Simulation summary

Crystal; Case; Theory; Remark; Result
bare (001) surface of the monoclinic polymorph of WO3; ordered monolayer of the phosphonic acid C4H11O3P (R-PO(OH)2 → RPO3H* + H*, R = butyl, H* on a surface anion), coverage 3.69 molecules nm⁻², 2 per surface cell; rev-vdW-DF2; protons moved, so the layer isn't quite the equation's product; "no. of gauche bonds in tails 0 per cell; mean number of surface anchoring bonds 1 per molecule; mean molecule–substrate oxygen–tungsten bond distance 2.19 Å"
clean (0001) facet of α-phase Al2O3; ordered monolayer of the carboxylic acid C12H24O3 (R-COOH → RCOO* + H*, R = 11-hydroxyundecyl, H* on a surface anion), coverage 2.56 molecules nm⁻², 1 per surface cell; rev-vdW-DF2; -; "no. of gauche bonds in tails 0 per cell; mean number of surface anchoring bonds 2 per molecule; mean molecule–substrate oxygen–aluminum bond distance 1.88 Å"
bare TiN(100); ordered monolayer of the thiol C10H5F17S (R-SH → RS* + ½ H2, R = 1H,1H,2H,2H-perfluorodecyl), 2.8 molecules per nm², 1 per cell; rev-vdW-DF2; -; "no. of gauche bonds in tails 0 per cell; mean number of surface anchoring bonds 2 per molecule; mean molecule–substrate sulfur–titanium bond distance 2.63 Å"
adsorbate-free Cu(111) surface; ordered monolayer of the thiol C18H38S (R-SH → RS* + ½ H2, R = octadecyl), coverage 4.55 molecules nm⁻², 1 per surface cell; rev-vdW-DF2; without the metal adatoms that real thiolates bind; "no. of gauche bonds in tails 0 per cell; mean number of surface anchoring bonds 2 per molecule; mean molecule–substrate sulfur–copper bond distance 2.29 Å"